DFT results

1. WFe2 (P63/mmc): r²SCAN mean Bader charge on tungsten atoms 0.23 e, mean Bader charge on iron atoms -0.11 e